HSE06 hybrid DFT predicts that PbSb2O6 (space group P-31m) has an electron effective mass of 0.39 mₑ.

DFT-LDA gives RaSrSTe (space group R3m) an electron effective mass of 0.41 mₑ.

r²SCAN+D3(BJ)-ATM gives C7H8O2Te (space group P-1) (at 1 GPa) an electron effective mass of 1.99 mₑ.

DFT (PBEsol) predicts that CaSrRb₂AsP (space group Pm, #6) (ε_[100] = -1.5%, uniaxial) has an electron effective mass of 0.24 mₑ.

HSE06+D3 gives CIN (space group P4/nmm, #129) (in the CBrN lattice) an electron effective mass of 1.06 mₑ.

vdW-DF3-opt2 predicts that AlGeS3 (space group P-31m) (remark: doubtful) has an electron effective mass of 0.43 mₑ.

rVV10 gives POF (space group P2₁, #4) (+3.6% strain along the [001] axis, no transverse cell relaxation) (remark: doubtful) an electron effective mass of 1.63 mₑ.

LMBJ predicts that As₂SO₂ (space group C2, #5) (+4.5% (001) biaxial strain) (remark: doubtful) has an electron effective mass of 1.09 mₑ.

r2SCAN meta-GGA predicts that Al₃Ga₃Sb₂PAs₃ (space group Cm, #8) (ε_[100] = -3%, uniaxial) has an electron effective mass of 0.25 mₑ.

SCAN gives Ba₄Ge₂N₄Br₂ICl (space group P1, #1) an electron effective mass of 0.45 mₑ.

DFT-LDA gives Bi₄STe₅ (space group Cm, #8) an electron effective mass of 0.14 mₑ.

rev-vdW-DF2 gives TiNBr (space group R3̄m, #166) (-0.75% (0001) biaxial strain) an electron effective mass of 1.34 mₑ.

DFT-LDA predicts that C₄H₄O₂ (space group P2₁, #4) has an electron effective mass of 1.86 mₑ.

HSE03 predicts that face-centered cubic Ar has an electron effective mass of 0.61 mₑ. In the lab, it shows an electron mass of 0.45 m_e (solid, from Wannier series of CH3I impurity, impurity exciton spectra).

HSE06+D3 predicts that C3H3N7O3 (space group P-1) (+1.6% biaxial strain in the (100) plane) has an electron effective mass of 8.03 mₑ.

optPBE-vdW gives Al₂BaO₄ (space group P6₃22, #182) (-1.2% (0001) biaxial strain) an electron effective mass of 0.45 mₑ.

WC gives K₂TeI₆ (space group I4/m, #87) an electron effective mass of 0.57 mₑ.

r2SCAN meta-GGA predicts that YH₃ (space group Pmmn, #59) has an electron effective mass of 0.46 mₑ.

HSE06 hybrid DFT gives NaBaZnSb (space group F-43m) an electron effective mass of 0.21 mₑ.

HSE06+D3(BJ) predicts that C₁₀H₈P₃O₆V (space group C2, #5) (remark: doubtful) has an electron effective mass of 2.58 mₑ.

SCAN+rVV10 gives BaInAlO4 (space group I4mm) an electron effective mass of 0.31 mₑ.

DFT (PBEsol) gives SrGeH₆ (space group R3̄m, #166) (remark: doubtful: the gap is so narrow that the bands may be inverted) an electron effective mass of 0.26 mₑ.

r2SCAN meta-GGA predicts that AlIn₆Sb₇ (space group R3m, #160) (remark: doubtful: the gap is so narrow that the bands may be inverted) has an electron effective mass of 0.02 mₑ.

DFT-LDA gives C₁₄H₁₂N₂O₄ (space group P1̄, #2) (at 1.5 gigapascals) (remark: doubtful: it relaxed to a cell whose proportions differ from the given one's by over 8%) an electron effective mass of 3.35 mₑ.

LAK gives Zn8S5Se2Te (space group P3m1) an electron effective mass of 0.20 mₑ.

WC predicts that matlockite-type BaFBr has an electron effective mass of 0.51 mₑ.

r2SCAN meta-GGA predicts that Pb2Mg3S4Se (space group R3m) has an electron effective mass of 0.81 mₑ.

HSE06 hybrid DFT gives ZnH₁₂TeO₉ (space group R3, #146) an electron effective mass of 1.67 mₑ.

optB88-vdW gives PdSe₂Br₆ (space group P1̄, #2) an electron effective mass of 1.35 mₑ.

vdW-DF2 gives Zn₅Pb₃S₆Te₂ (space group P3m1, #156) (in the Cd₃Zn₅S₆Te₂ lattice) (remark: doubtful) an electron effective mass of 0.60 mₑ.

r2SCAN meta-GGA predicts that LuOH (space group F4̄3m, #216) has an electron effective mass of 0.59 mₑ.

rev-vdW-DF2 predicts that Hf2SnSSe5 (space group P3m1) (+1% biaxial strain in the (0001) plane) has an electron effective mass of 0.44 mₑ.